According to DFT (LDA), gallium-site germanium (GeGa) (site 2 of 2) in Ga₃Al₂B₃P₈ in P222 (1 in 6) (remark: doubtful) has a net μ_spin per cell of 0.000 Bohr magnetons and a maximum spin magnetic moment on a single atom of 0.000 Bohr magnetons. According to r2SCAN+D3(BJ), Sb substituting for Se (site 2 of 4) in In5Ga3Se4S4 in P1 (1 in 8) (remark: doubtful: the moment doesn't fit the electron count, so bands are partly filled on this k-mesh) has a net μ_spin per cell of 0.790 Bohr magnetons and a maximum spin magnetic moment on a single atom of 0.126 Bohr magnetons. According to vdW-DF3-opt1, Y10CdAg in I4/mmm has a density of states within about 0.4 eV of the Fermi energy of 1.395 states/eV per atom. At the DFT-r2SCAN level, a neutral Y interstitial in YPd3Au4 in C2/m (32-atom cell) (remark: doubtful: a label or description may not fit the structure that was computed) shows a density of states within about 0.4 eV of the Fermi energy of 0.372 states/eV per atom. At the DFT-r2SCAN level, phosphorus-site tin (SnP) in Ag₃PSe₄ in Pmn2₁ (1 in 4) shows a theoretical widest band gap in the vicinity of the Fermi level of 0.837 eV and a theoretical ε(lowest unoccupied) − ε(highest occupied) of 0.000 eV. At the DFT (LDA) level, Cd substituting for In in InGa5Sb6 in P1 (1 in 4) (remark: doubtful: it includes the strain energy of another functional's geometry) shows a ΔE_sub of 0.4 eV. At the DFT-HSE06 level, an Au₂AgCuIn(112̄0) slab in R3m (4.5 Å film) shows a density of states within about 0.2 eV of the Fermi energy of 0.254 states/eV per atom. At the MS-PBEl level, lanthanum-site hafnium (HfLa) (3-fold site) in La₅Ru₂Zn in Fmmm (1 in 20) (remark: doubtful: it includes the strain energy of another functional's geometry) shows a ΔE_sub of 0.5 eV. According to rSCAN, ZnPbSi in F4̄3m (remark: doubtful: it includes the strain energy of another functional's geometry) has a Zn₂Si–Pb₂Si mixing energy (Fm3̄m endmembers as reference) of 185.5 meV/atom. According to TM, a TiNi₃(1 0 0) slab in I4/mmm (3.5 Å film) (remark: doubtful: it includes the strain energy of another functional's geometry) has a surface energy of 3.0 J/m2. According to GAM, aluminum-site germanium (GeAl) (next to 6 Al and 6 Ta) in TiTa₅Al₂C₄ in P3m1 (1 in 8) has a density of states within about 0.4 eV of the Fermi energy of 0.285 states/eV per atom. According to WC, Pd₃Zn₂Al₂ in R3̄m has a density of states within about 0.2 eV of the Fermi energy of 0.261 states/eV per atom. According to rVV10, selenium-site lead (PbSe) (site 2 of 3) in HfSe₃ in P2₁/m (1 in 24) has a ΔE_sub of 0.0 eV. At the PBEsol+DMFT level, the (10-11) surface of D019 Fe3Ge in P63/mmc (9.0 Å film) shows a largest lasting magnetic moment of any d shell in the paramagnetic regime of 2.127 Bohr magnetons and a max. instantaneous d moment of 2.510 Bohr magnetons. According to MACE-MPA-0 (machine-learned potential), the (11-20) surface of Pd2In3 in P-3m1 (4.5 Å film) has a surface energy of 0.7 J/m2. At the DFT (LDA) level, silver-site nickel (NiAg) in CaAgZnSi₂ in I4̄m2 (1 in 5) shows a density of states within about 0.4 eV of the Fermi energy of 0.234 states/eV per atom.